Computed values

Task: estimate the r2SCAN+rVV10 result for Ti-substituted Pca2₁ HfO2, 12.5% of cation sites (uniform switching through the tetragonal structure, (111) film, ε_biax = +2%, one quasirandom Hf28Ti4O64 cell) (remark: the tetragonal structure is distorted).
Answer: mean travel of the anions relative to the cations 0.481 Å and effective charge of an anion over its travel -1.92 e

Task: estimate the r2SCAN+rVV10 result for the polar Pca2₁ phase of HfO2 doped with C on 1.56% of anion sites and compensated by vacancies on 1.56% of O sites (stress-free Hf32CO62 supercell, uniform polarization switching with interchange of the polar and nonpolar layers).
Answer: mean travel of the anions relative to the cations 0.527 Å and effective charge of an anion over its travel -1.98 e